Within LAK on r²SCAN geometries, an In atom (neighbours O at 2.04, 2.15, 2.17, 2.21 and 2.26 Å; nearest metal In at 3.07 Å; 4.82 Å from the defect) at an O vacancy (charge +1; the missing O was bonded to 1 In and 2 Ga; nearest metals Ga at 1.7 Å, In at 1.8 Å, Ga at 2.5 Å, Zn at 3.4 Å and In at 3.4 Å) in amorphous InGaZnO4 of low density (5.53 g/cm³) (remark: a learned potential made the glass; this form is never the stable one in HSE06) is found to have a Ns↑ − Ns↓ in the atom's PAW sphere of 0.004 electrons, a spin-up minus spin-down p occupancy of the atom's PAW sphere of 0.004 electrons and an on-site d spin population (PAW sphere) of 0.001 electrons.